compound, system, theory, remark, result
the aqueous cleavage of the Si-O bond of Si(OH)3-OC2H5 (a cluster model of deposited SiO2) by HF2⁻, "3 further explicit waters, etchant at 1 mol/L, associative path", LC-ωPBE-D3(BJ)/SMD//B3LYP-D4, this method missed its lab check; the change with temperature is unreliable, log10 of the Eyring rate constant per bond (s⁻¹) at 80 °C and 1 M etchant 3.3
splitting of the Si–N linkage of Si(OSiH3)(NH2)2-NHSiH3 (a molecular model of silicon oxynitride) by the OH⁻ anion in aqueous media, "associative pathway, 3 additional explicit waters, etchant concentration 1 mol/L", PBE0-D3(BJ)/SMD//B3LYP-D4, this method missed its lab check; the change with temperature is unreliable; ωB97M-V's Si-N barriers are far below those from measured etch rates, log10 of the Eyring rate constant per bond (s⁻¹) at 80 °C and 1 M etchant 2.7
F⁻-induced Si–C bond scission in Si(OH)3–CH3 (low-k SiCOH cluster model) in aqueous solution, "associative pathway, 3 additional explicit waters, etchant concentration 1 mol/L", PBE0-D3(BJ)/SMD//B3LYP-D4, this method missed its lab check; the change with temperature is unreliable, log10 of the Eyring rate constant per bond (s⁻¹) at 80 °C and 1 M etchant -11.8
Ge–H bond cleavage in the germanium cluster model Ge(GeH3)3-H by HF2⁻ in aqueous solution, "explicit solvation by 3 extra waters, 1 molar etchant, direct channel, not via an adduct", LC-ωPBE-D3(BJ)/SMD//B3LYP-D4, this method missed its lab check; the change with temperature is unreliable; ωB97M-V's barriers for Ge and SiGe are far above those from measured etch rates, log10 of the Eyring rate constant per bond (s⁻¹) at 80 °C and 1 M etchant -9.7
acid hydrolysis of the Si–Cl bond in SiCl2(OH)-Cl by aqueous H3O⁺, "associative pathway, 3 additional explicit waters, etchant concentration 1 mol/L", PBE0-D3(BJ)/SMD//B3LYP-D4, "this method missed its lab check; the change with temperature is unreliable; probably too high, as the hydronium must stay beside the bond", log10 of the Eyring rate constant per bond (s⁻¹) at 80 °C and 1 M etchant 0.5; log10 of the Eyring rate constant per bond (s⁻¹) at 160 °C and 1 M etchant 0.9
hydrolysis of the Si–F bond in Si(SiH3)3–F (a cluster model of halogen-etched silicon) in aqueous solution, "+6 explicit H2O, pure H2O, associative", ωB97M-V/C-PCM//B3LYP-D4, this method missed its lab check; the change with temperature is unreliable, log10 of the reaction rate per bond in 1/s from the Eyring equation for pure water at 80 °C 0.9; log10 of the reaction rate per bond in 1/s from the Eyring equation for pure water at 160 °C 1.4
the aqueous oxidation of the Si-Ge bond of Si(OSiH3)(GeH3)2-GeH3 (a cluster model of SiGe under its native oxide) by H2O2, "3 further explicit waters, etchant at 1 mol/L, multistep oxidation", r2SCAN-D4/SMD//B3LYP-D4, this method missed its lab check; the change with temperature is unreliable; ωB97M-V's barriers for Ge and SiGe are far above those from measured etch rates, log10 of the Eyring rate constant per bond (s⁻¹) at 80 °C and 1 M etchant 0.6
"zinc–oxygen bond breaking in Zn(OH)(H2O)2–OGa(OH)2(H2O) on reaction with H3PO4 in water (cluster model of an oxide of indium, gallium, zinc or tin, for example IGZO or ITO)", "explicit solvation by 3 further H2O, 1 mol dm⁻³ etchant, mechanism in which the metal first coordinates the new ligand", LC-ωPBE-D3(BJ)/SMD//B3LYP-D4, "this method missed its lab check; the change with temperature is unreliable; the metal has fewer neighbors than in many solids, so may react far more easily than its film; the metal may hold too few waters; ωB97M-V's barriers on metals are below measured ones; forms with a further bridge, which can be much lower, were left out", log10 of the Eyring rate constant per bond (s⁻¹) at 80 °C and 1 M etchant 10.9; log10 of the Eyring rate constant per bond (s⁻¹) at 160 °C and 1 M etchant 11.2
Si–O bond cleavage by aqueous NH2O⁻ in the low-k organosilicate cluster model Si(CH3)3-OSiH3, "associative pathway, 3 additional explicit waters, etchant concentration 1 mol/L", LC-ωPBE-D3(BJ)/SMD//B3LYP-D4, this method missed its lab check; the change with temperature is unreliable, log10 of the Eyring rate constant per bond (s⁻¹) at 80 °C and 1 M etchant 1.9
aqueous cleavage of the Si-O bond of SiF3-OSi(CH3)3 (a cluster model of a silylated oxide or low-k film) by water, "+3 explicit H2O, pure H2O, associative", PBE0-D3(BJ)/SMD//B3LYP-D4, this method missed its lab check; the change with temperature is unreliable; a lower path may exist, log10 of the reaction rate per bond in 1/s from the Eyring equation for pure water at 80 °C 0.4; log10 of the reaction rate per bond in 1/s from the Eyring equation for pure water at 160 °C 1.3
the aqueous cleavage of the Si-O bond of Si(NHSiH3)(OSiH3)(OH)-OSiH3 (a cluster model of silicon oxynitride) by OH⁻, "3 further explicit waters, etchant at 1 mol/L, associative path", r2SCAN-D4/SMD//B3LYP-D4, this method missed its lab check; the change with temperature is unreliable, log10 of the Eyring rate constant per bond (s⁻¹) at 80 °C and 1 M etchant 5.8
H3O⁺-promoted hydrolysis of the Si–O bond in the Ga silicate model cluster Si(OH)3-OGa(OH)2(H2O) in water, "associative pathway, 3 additional explicit waters, etchant concentration 1 mol/L", r2SCAN-D4/SMD//B3LYP-D4, "this method missed its lab check; the change with temperature is unreliable; the metal has fewer neighbors than in many solids, so may react far more easily than its film; the metal may hold too few waters; forms with a further bridge, which can be much lower, were left out", log10 of the Eyring rate constant per bond (s⁻¹) at 80 °C and 1 M etchant 3.4; log10 of the Eyring rate constant per bond (s⁻¹) at 160 °C and 1 M etchant 3.7
the aqueous cleavage of the Ge-H bond of GeH(GeH3)2-H (a cluster model of germanium) by HF2⁻ with NH4⁺, "3 further explicit waters, etchant at 1 mol/L, its parts already together, direct path with no adduct", LC-ωPBE-D3(BJ)/SMD//B3LYP-D4, this method missed its lab check; the change with temperature is unreliable; ωB97M-V's barriers for Ge and SiGe are far above those from measured etch rates, per-bond log10 TST rate (rate in s⁻¹) for 1 M preassociated etchant at T = 80 °C -8.3
wet-etch step in which H3PO4 in water breaks the Si-N bond of the SiCN cluster model Si(CH2SiH3)(OH)2-NHSiH3, "associative pathway, 3 additional explicit waters, etchant concentration 1 mol/L", LC-ωPBE-D3(BJ)/SMD//B3LYP-D4, this method missed its lab check; the change with temperature is unreliable; ωB97M-V's Si-N barriers are far below those from measured etch rates, log10 of the Eyring rate constant per bond (s⁻¹) at 80 °C and 1 M etchant 5.3; log10 of the Eyring rate constant per bond (s⁻¹) at 160 °C and 1 M etchant 4.6
the aqueous cleavage of the Ga-O bond of Ga(OH)F(H2O)-OGa(OH)2(H2O) (a cluster model of Ga2O3) by HCl, "3 further explicit waters, etchant at 1 mol/L, its parts already together, a path on which the metal first binds the new group", PBE0-D3(BJ)/SMD//B3LYP-D4, "this method missed its lab check; the change with temperature is unreliable; the metal has fewer neighbors than in many solids, so may react far more easily than its film; the metal may hold too few waters; ωB97M-V's barriers on metals are below measured ones; forms with a further bridge, which can be much lower, were left out", per-bond log10 TST rate (rate in s⁻¹) for 1 M preassociated etchant at T = 80 °C 6.2
cleavage of the Si–N bond by aqueous HF2⁻ in the Si(NH2)3-NHSi(CH3)3 cluster model of SiCN, "associative pathway, 3 additional explicit waters, etchant concentration 1 mol/L", ωB97M-V/C-PCM//B3LYP-D4, "this method missed its lab check; the change with temperature is unreliable; probably overstates the barrier, as another protonated group would leave first; ωB97M-V's Si-N barriers are far below those from measured etch rates", log10 of the Eyring rate constant per bond (s⁻¹) at 80 °C and 1 M etchant 3.2
oxidation of the Si–Si bond in the silicon cluster model SiH(SiH3)F–SiH3 by aqueous peracetic acid, "3 more waters included explicitly, 1 mol dm⁻³ etchant, oxidation proceeds stepwise", r2SCAN-D4/SMD//B3LYP-D4, this method missed its lab check; the change with temperature is unreliable, log10 of the Eyring rate constant per bond (s⁻¹) at 80 °C and 1 M etchant 6.6
"In–As hydrolysis (cluster: InCl2(H2O)-AsH2, model for: InAs, reagent and solvent: water)", "model with 3 extra explicit waters, bond hydrolysis in pure water", r2SCAN-D4/SMD//B3LYP-D4, "this method missed its lab check; the change with temperature is unreliable; the metal has fewer neighbors than in many solids, so may react far more easily than its film; the metal may hold too few waters; ωB97M-V's barriers on metals are below measured ones", log10 of the reaction rate per bond in 1/s from the Eyring equation for pure water at 80 °C 0.6; log10 of the reaction rate per bond in 1/s from the Eyring equation for pure water at 160 °C 1.2
Si-Si scission by HF2⁻(aq) (Si model cluster: Si(SiH3)F2-SiH3), "associative pathway, 3 additional explicit waters, etchant concentration 1 mol/L", DLPNO-CCSD(T)/CBS//B3LYP-D4 plus ωB97M-V/SMD solvation, this method missed its lab check; the change with temperature is unreliable, log10 of the Eyring rate constant per bond (s⁻¹) at 80 °C and 1 M etchant 0.4
aqueous cleavage of the Si-O bond of Si(CH2SiH3)(OH)2-OSiH3 (a cluster model of a low-k film or a silane's monolayer) by HF, "associative pathway, 3 additional explicit waters, etchant concentration 1 mol/L", ωB97M-V/C-PCM//B3LYP-D4, this method missed its lab check; the change with temperature is unreliable, log10 of the Eyring rate constant per bond (s⁻¹) at 80 °C and 1 M etchant 0.3
the aqueous cleavage of the Si-Si bond of Si(SiH3)2(OH)-SiH3 (a cluster model of silicon) by HF with HCl, "3 further explicit waters, etchant at 1 mol/L, its parts already together, associative path", ωB97M-V/C-PCM//B3LYP-D4, this method missed its lab check; the change with temperature is unreliable, per-bond log10 TST rate (rate in s⁻¹) for 1 M preassociated etchant at T = 80 °C -7.8
aqueous oxidation of the Si-Si bond of Si(OSiH3)(SiH3)2-SiH3 (a cluster model of silicon under its native oxide) by peracetic acid, "3 more waters included explicitly, 1 mol dm⁻³ etchant, oxidation proceeds stepwise", ωB97M-V/C-PCM//B3LYP-D4, this method missed its lab check; the change with temperature is unreliable, log10 of the Eyring rate constant per bond (s⁻¹) at 80 °C and 1 M etchant -5.8
Si-Si scission by OH⁻(aq) (Si model cluster: Si(SiH3)2(OH)-SiH3), "associative pathway, 3 additional explicit waters, etchant concentration 1 mol/L", ωB97M-V/C-PCM//B3LYP-D4, this method missed its lab check; the change with temperature is unreliable, log10 of the Eyring rate constant per bond (s⁻¹) at 80 °C and 1 M etchant 4.9
"Zr–O hydrolysis (cluster: ZrF3-OZr(OH)3, model for: ZrO2, reagent and solvent: water)", "model with 3 extra explicit waters, bond hydrolysis in pure water", LC-ωPBE-D3(BJ)/SMD//B3LYP-D4, "this method missed its lab check; the change with temperature is unreliable; the metal has fewer neighbors than in many solids, so may react far more easily than its film; the metal may hold too few waters; ωB97M-V's barriers on metals are below measured ones; forms with a further bridge, which can be much lower, were left out", log10 of the reaction rate per bond in 1/s from the Eyring equation for pure water at 80 °C 5.7; log10 of the reaction rate per bond in 1/s from the Eyring equation for pure water at 160 °C 6.9